Calculated properties

With r2SCAN, we obtain for rhombohedral BaAgB9O15 (#161) an rms displacement of Ag along c at 298 K of 0.220 Å, an rms vibrational amplitude of silver in a direction perpendicular to c at 298 K of 0.117 Å, an rms displacement of Ba along c at 298 K of 0.132 Å, an rms vibrational amplitude of barium in a direction perpendicular to c at 298 K of 0.104 Å, an rms displacement of B along c at 298 K of 0.092 Å and an rms vibrational amplitude of boron in a direction perpendicular to c at 298 K of 0.106 Å.
Calculations on Nb2Al (P42/mnm) with r2SCAN yield an rms displacement of Nb along c at 298 K of 0.062 Å, an rms vibrational amplitude of niobium in a direction perpendicular to c at 298 K of 0.065 Å, an rms displacement of Al along c at 298 K of 0.075 Å and an rms vibrational amplitude of aluminum in a direction perpendicular to c at 298 K of 0.067 Å.
With r²SCAN+rVV10, we obtain for rhombohedral Bi2MnTe4 (#166) an rms displacement of Bi along c at 298 K of 0.132 Å, an rms vibrational amplitude of bismuth in a direction perpendicular to c at 298 K of 0.111 Å, an rms displacement of Mn along c at 298 K of 0.133 Å, an rms vibrational amplitude of manganese in a direction perpendicular to c at 298 K of 0.114 Å, an rms displacement of Te along c at 298 K of 0.118 Å and an rms vibrational amplitude of tellurium in a direction perpendicular to c at 298 K of 0.105 Å.
With r²SCAN+rVV10, we obtain for orthorhombic BaYCuSe3 (#63) a Ba rms displacement from equilibrium along a, ⟨u_a²⟩^(1/2), at 298 K of 0.088 Å, a root-mean-square displacement of barium atoms along b at 298 K of 0.103 Å, an rms displacement of Ba along c at 298 K of 0.133 Å, an Y rms displacement from equilibrium along a, ⟨u_a²⟩^(1/2), at 298 K of 0.088 Å, a root-mean-square displacement of yttrium atoms along b at 298 K of 0.099 Å and an rms displacement of Y along c at 298 K of 0.086 Å.
With r²SCAN+U, we obtain for triclinic SnV3O8 (#1) an O rms displacement from equilibrium along a, ⟨u_a²⟩^(1/2), at 298 K of 0.072 Å, a root-mean-square displacement of oxygen atoms along b at 298 K of 0.068 Å and an rms displacement of O along c at 298 K of 0.071 Å.
With r²SCAN+rVV10, we obtain for monoclinic NdSBr (#14) a Nd rms displacement from equilibrium along a, ⟨u_a²⟩^(1/2), at 298 K of 0.098 Å, a root-mean-square displacement of neodymium atoms along b at 298 K of 0.087 Å, an rms displacement of Nd along c at 298 K of 0.097 Å, a S rms displacement from equilibrium along a, ⟨u_a²⟩^(1/2), at 298 K of 0.114 Å, a root-mean-square displacement of sulfur atoms along b at 298 K of 0.088 Å and an rms displacement of S along c at 298 K of 0.093 Å.
Calculations on Zn2SnGeN4 (I-4) with r2SCAN yield an rms displacement of N along c at 298 K of 0.067 Å and an rms vibrational amplitude of nitrogen in a direction perpendicular to c at 298 K of 0.067 Å.
Calculations on orthorhombic Sr2AgF8 (#71) with r2SCAN yield a F rms displacement from equilibrium along a, ⟨u_a²⟩^(1/2), at 298 K of 0.125 Å, a root-mean-square displacement of fluorine atoms along b at 298 K of 0.128 Å and an rms displacement of F along c at 298 K of 0.111 Å.
Calculations on tetragonal Ba2ZrVO6 (#139) with r²SCAN+U yield an rms displacement of Ba along c at 298 K of 0.074 Å, an rms vibrational amplitude of barium in a direction perpendicular to c at 298 K of 0.072 Å, an rms displacement of Zr along c at 298 K of 0.062 Å, an rms vibrational amplitude of zirconium in a direction perpendicular to c at 298 K of 0.055 Å, an rms displacement of V along c at 298 K of 0.058 Å and an rms vibrational amplitude of vanadium in a direction perpendicular to c at 298 K of 0.060 Å.
With r2SCAN, we obtain for orthorhombic IrAsS (#29) an Ir rms displacement from equilibrium along a, ⟨u_a²⟩^(1/2), at 298 K of 0.047 Å, a root-mean-square displacement of iridium atoms along b at 298 K of 0.047 Å, an rms displacement of Ir along c at 298 K of 0.048 Å, an As rms displacement from equilibrium along a, ⟨u_a²⟩^(1/2), at 298 K of 0.053 Å, a root-mean-square displacement of arsenic atoms along b at 298 K of 0.053 Å and an rms displacement of As along c at 298 K of 0.053 Å.
With r²SCAN+rVV10, we obtain for triclinic ZnGa2Te2Se2 (#1) a Zn rms displacement from equilibrium along a, ⟨u_a²⟩^(1/2), at 298 K of 0.117 Å, a root-mean-square displacement of zinc atoms along b at 298 K of 0.116 Å, an rms displacement of Zn along c at 298 K of 0.117 Å, a Ga rms displacement from equilibrium along a, ⟨u_a²⟩^(1/2), at 298 K of 0.109 Å, a root-mean-square displacement of gallium atoms along b at 298 K of 0.109 Å and an rms displacement of Ga along c at 298 K of 0.104 Å.
Calculations on monoclinic Tl2HfSe3 (#11) with r²SCAN+rVV10 yield a Se rms displacement from equilibrium along a, ⟨u_a²⟩^(1/2), at 298 K of 0.112 Å, a root-mean-square displacement of selenium atoms along b at 298 K of 0.102 Å and an rms displacement of Se along c at 298 K of 0.120 Å.
With r2SCAN, we obtain for Ca3IrN3 (Cmcm) a N rms displacement from equilibrium along a, ⟨u_a²⟩^(1/2), at 298 K of 0.082 Å, a root-mean-square displacement of nitrogen atoms along b at 298 K of 0.089 Å and an rms displacement of N along c at 298 K of 0.082 Å.
With r2SCAN, we obtain for monoclinic CaZnP (#12) a P rms displacement from equilibrium along a, ⟨u_a²⟩^(1/2), at 298 K of 0.082 Å, a root-mean-square displacement of phosphorus atoms along b at 298 K of 0.090 Å and an rms displacement of P along c at 298 K of 0.098 Å.
With r2SCAN, we obtain for monoclinic Ta2Mo2C3 (#12) a Ta rms displacement from equilibrium along a, ⟨u_a²⟩^(1/2), at 298 K of 0.049 Å, a root-mean-square displacement of tantalum atoms along b at 298 K of 0.048 Å, an rms displacement of Ta along c at 298 K of 0.059 Å, a Mo rms displacement from equilibrium along a, ⟨u_a²⟩^(1/2), at 298 K of 0.059 Å, a root-mean-square displacement of molybdenum atoms along b at 298 K of 0.053 Å and an rms displacement of Mo along c at 298 K of 0.052 Å.
Calculations on Ba3YIr2O9 (P63/mmc) with r2SCAN yield an rms displacement of O along c at 298 K of 0.092 Å and an rms vibrational amplitude of oxygen in a direction perpendicular to c at 298 K of 0.096 Å.
With r2SCAN, we obtain for triclinic Gd2Si2O7 (#2) an O rms displacement from equilibrium along a, ⟨u_a²⟩^(1/2), at 298 K of 0.089 Å, a root-mean-square displacement of oxygen atoms along b at 298 K of 0.086 Å and an rms displacement of O along c at 298 K of 0.089 Å.
Calculations on monoclinic CsAuCl4 (#15) with r²SCAN+rVV10 yield a Cl rms displacement from equilibrium along a, ⟨u_a²⟩^(1/2), at 298 K of 0.211 Å, a root-mean-square displacement of chlorine atoms along b at 298 K of 0.194 Å and an rms displacement of Cl along c at 298 K of 0.220 Å.
With r²SCAN+rVV10, we obtain for FrAuSiS3 (C2/m) a Si rms displacement from equilibrium along a, ⟨u_a²⟩^(1/2), at 298 K of 0.146 Å, a root-mean-square displacement of silicon atoms along b at 298 K of 0.137 Å, an rms displacement of Si along c at 298 K of 0.131 Å, a S rms displacement from equilibrium along a, ⟨u_a²⟩^(1/2), at 298 K of 0.163 Å, a root-mean-square displacement of sulfur atoms along b at 298 K of 0.149 Å and an rms displacement of S along c at 298 K of 0.146 Å.
Calculations on trigonal BaSn(PO4)2 (#147) with r2SCAN yield an rms displacement of O along c at 298 K of 0.111 Å and an rms vibrational amplitude of oxygen in a direction perpendicular to c at 298 K of 0.095 Å.
Calculations on Zr3AlN (Cmcm) with r2SCAN yield a N rms displacement from equilibrium along a, ⟨u_a²⟩^(1/2), at 298 K of 0.064 Å, a root-mean-square displacement of nitrogen atoms along b at 298 K of 0.068 Å and an rms displacement of N along c at 298 K of 0.068 Å.
With r²SCAN+rVV10, we obtain for Ba3Si2P4 (C2/c) a P rms displacement from equilibrium along a, ⟨u_a²⟩^(1/2), at 298 K of 0.104 Å, a root-mean-square displacement of phosphorus atoms along b at 298 K of 0.094 Å and an rms displacement of P along c at 298 K of 0.097 Å.
With r²SCAN+rVV10, we obtain for Ba2SnS4 (P21/c) a S rms displacement from equilibrium along a, ⟨u_a²⟩^(1/2), at 298 K of 0.137 Å, a root-mean-square displacement of sulfur atoms along b at 298 K of 0.131 Å and an rms displacement of S along c at 298 K of 0.121 Å.
With r2SCAN, we obtain for CaAl2S4 (Pnma) a Ca rms displacement from equilibrium along a, ⟨u_a²⟩^(1/2), at 298 K of 0.094 Å, a root-mean-square displacement of calcium atoms along b at 298 K of 0.105 Å, an rms displacement of Ca along c at 298 K of 0.101 Å, an Al rms displacement from equilibrium along a, ⟨u_a²⟩^(1/2), at 298 K of 0.102 Å, a root-mean-square displacement of aluminum atoms along b at 298 K of 0.097 Å and an rms displacement of Al along c at 298 K of 0.088 Å.